Crystal; Space group; Case; Functional; Remark; Result
MgScS₂; R-3m, no. 166; -; r2SCAN+D3(BJ)-ATM; -; E_f -1.92 eV/atom
AgIBr2; C2/m; (100) surface, 11.0 Å film; sX-LDA; -; ionization potential (IP) 6.54 eV
Hf₂NbAl; Cmcm, no. 63; neutral antisite niobium on the hafnium sublattice, 32-atom cell, μ_i = μ_i(pure element); SOGGA11; doubtful: it includes the strain energy of another functional's geometry; defect formation enthalpy ΔH_f -0.03 eV
Ba₃NF₃; P2₁/m, no. 11; (010) surface, thickness t = 10.0 Å; DFT (PBEsol); -; electron affinity χ 1.23 eV
ZrTa2Fe3; P4/mmm; (110) surface, 8.6 Å film; SevenNet-l3i5 (machine-learned potential); -; surface energy 1.69 J/m2
CoPtSe₄; -; two-dimensional (2D) nanosheet; hybrid DFT (HSE06); -; electronic density of states near the Fermi level (within about 0.4 eV) 0.333 states/eV per atom
Mg₃Sc₃Pd₂Au; P-62m, no. 189; (10-10) surface, thickness t = 18.7 Å; hybrid DFT (HSE06); -; work function φ 3.38 eV
V₂FeGa; Ama2, no. 40; neutral antisite vanadium on the gallium sublattice, 32-atom cell, μ_i = μ_i(pure element); DFT (LDA); doubtful: it includes the strain energy of another functional's geometry; defect formation enthalpy ΔH_f 0.85 eV
Mo₄Rh₈Co₃Ni; Cm, no. 8; -; MACE-MPA-0 (machine-learned potential); -; "polycrystalline transverse sound velocity 3.472 km/s; Debye temperature Θ_D from the average sound velocity 483.2 K"
In₄Ga₃P₃Sb₄; P1, no. 1; lead at the indium position (site 2 of 4), sublattice concentration 1/8; DFT (r2SCAN); -; "cell length a 4.328 Å; cell length b 9.661 Å; c lattice constant 10.63 Å; average distance from the dopant site to its 4 nearest neighbors 2.903 Å; ΔV/V (per-atom volumes) 1.516 %"
CaCo3B2; P6/mmm; neutral Co vacancy, 36-atom cell; r2SCAN+rVV10; -; electronic density of states near the Fermi level (within about 0.4 eV) 0.396 states/eV per atom
Be₂CdZn₂Se₅; R3m, no. 160; neutral interstitial beryllium, 40-atom cell, μ_i = μ_i(pure element); r2SCAN+SOC; doubtful: it includes the strain energy of another functional's geometry; defect formation enthalpy ΔH_f 2.38 eV